{"formula": "Al5 As7 In3 P1", "sg": "Pm", "case": "neutral As vacancy (V_As) (site 2 of 7), 32-atom cell, from the pure elements", "xc": "MACE-MPA-0 (machine-learned potential)", "defect formation energy [eV]": 2.67}
{"formula": "S1 Sc5 Se4", "sg": "Immm", "case": "neutral Sc vacancy (V_Sc) (site 3 of 3), 30-atom cell, from the pure elements", "xc": "r2SCAN+SOC", "remark": "doubtful: it includes the strain energy of another functional's geometry", "defect formation energy [eV]": 0.54}
{"formula": "La2Rh3AuGa4", "sg": "P-4m2", "case": "neutral O interstitial, 30-atom cell, from the pure elements", "xc": "DFT (PBEsol)", "defect formation energy [eV]": -2.84}
{"formula": "Al6 Cu1 Ti1", "sg": "P4/mmm", "case": "neutral Ti-on-Cu antisite defect (Ti_Cu), 32-atom cell, from the pure elements", "xc": "PET-OMat-S (machine-learned potential)", "defect formation energy [eV]": -1.46}
{"formula": "Co2 Hf1 Ir2 Ti1 Zn2", "sg": "P-4m2", "case": "neutral Zn-on-Hf antisite defect (Zn_Hf), 32-atom cell, from the pure elements", "xc": "r2SCAN meta-GGA", "defect formation energy [eV]": 1.95}
{"formula": "S1 Se1 Te2 Zn4", "sg": "R3m", "case": "neutral S-on-Te antisite defect (S_Te) (site 1 of 2), 32-atom cell, from the pure elements", "xc": "vdW-DF-C09", "remark": "doubtful: it includes the strain energy of another functional's geometry", "defect formation energy [eV]": -1.18}
{"formula": "Mg1 Ni8 Zr3", "sg": "Cm", "case": "neutral Mg-on-Ni antisite defect (Mg_Ni) (site 4 of 4), 36-atom cell, from the pure elements", "xc": "DFT (PBEsol)", "remark": "doubtful: it relaxed to a cell whose proportions differ from the given one's by over 8%", "defect formation energy [eV]": 1.39}
{"formula": "In1 Pd2", "sg": "C2/m", "case": "neutral interstitial B (B_i), 36-atom cell, Pd-rich", "xc": "HSE06 hybrid DFT", "remark": "doubtful: it includes the strain energy of another functional's geometry", "defect formation energy [eV]": 0.99}
{"formula": "ScPt12Sn3", "sg": "P4/mmm", "case": "neutral Sc-on-Sn antisite (site 1 of 2), 32-atom cell, from the pure elements", "xc": "r2SCAN+D3(BJ)-ATM", "defect formation energy [eV]": -2.89}
{"formula": "Hg1 S1 Se2 Zn2", "sg": "P3m1", "case": "neutral S-on-Se antisite defect (S_Se) (next to 3 Hg and 1 Zn), 24-atom cell, from the pure elements", "xc": "PET-MAD-S 1.6 (machine-learned potential)", "defect formation energy [eV]": -0.20}
{"formula": "Cl2 O2 Pb2 Sr1", "sg": "C2/m", "case": "neutral Pb vacancy (V_Pb), 28-atom cell, from the pure elements", "xc": "PET-OMAD-S (machine-learned potential)", "remark": "doubtful: it includes the strain energy of another functional's geometry", "defect formation energy [eV]": 3.95}
{"formula": "In1 Mg2 N1", "sg": "R-3m", "case": "neutral In vacancy (V_In), 28-atom cell, from the pure elements", "xc": "optB88-vdW", "remark": "doubtful: it includes the strain energy of another functional's geometry", "defect formation energy [eV]": 0.46}
{"formula": "Mg2 S1 Te6 Zn5", "sg": "R3m", "case": "neutral Te vacancy (V_Te) (site 2 of 6), 42-atom cell, from the pure elements", "xc": "HSE06 hybrid DFT", "remark": "doubtful: it includes the strain energy of another functional's geometry", "defect formation energy [eV]": 3.00}
{"formula": "Hf4 N8 Nb3 Ta1", "sg": "Pm", "case": "neutral Ta-on-Nb antisite defect (Ta_Nb) (site 3 of 3), 32-atom cell, from the pure elements", "xc": "r2SCAN-L", "remark": "doubtful: it includes the strain energy of another functional's geometry", "defect formation energy [eV]": 0.19}
{"formula": "Mo2 S1 Se2 Te1", "sg": "P-6m2", "case": "neutral S vacancy (V_S), 36-atom cell, from the pure elements", "xc": "N12", "remark": "doubtful: it includes the strain energy of another functional's geometry", "defect formation energy [eV]": 3.19}
{"formula": "Ba6 Pd1 Sr2", "sg": "Fm-3m", "case": "neutral Sr-on-Ba antisite defect (Sr_Ba), 36-atom cell, from the pure elements", "xc": "PET-OMat-S+D3(BJ) (machine-learned potential)", "defect formation energy [eV]": -0.05}